Simulation summary

1. trigonal Hf2TiCN2 (#156), boron on the carbon site, 1 of 4 replaced: GGA-PBE (remark: doubtful: it includes the strain energy of another functional's geometry) substitutional energy 0.75 eV
2. trigonal Li2F (#164), carbon on the fluorine site, 1 of 9 replaced: SevenNet-0 (machine-learned potential) substitutional energy 7.68 eV
3. hexagonal ordered Hf0.5Ti0.5B2 (#191), vanadium on the titanium site, 1 of 4 replaced: PET-MAD-S 1.6 (machine-learned potential) substitutional energy 1.04 eV
4. trigonal ZrSnS4 (#156), gallium on the tin site, 1 of 4 replaced: SevenNet-0+D3(BJ) (machine-learned potential) substitutional energy 0.14 eV
5. NiFe (Cmmm), Ru substituting for Fe (site 1 of 2), 1 in 18: MACE-MPA-0 (machine-learned potential) substitutional energy 0.37 eV
6. Ge (P43212), Sb substituting for Ge (site 1 of 2), 1 in 24: PET-OMAD-S (machine-learned potential) substitutional energy 0.35 eV
7. hexagonal ScCu2N2Cl (#187), zirconium on the scandium site, 1 of 4 replaced: r²SCAN+SOC (remark: doubtful: it includes the strain energy of another functional's geometry) substitutional energy -0.60 eV
8. monoclinic PdSeS (#14), bromine on the selenium site, 1 of 8 replaced: GGA-PBEsol substitutional energy 0.53 eV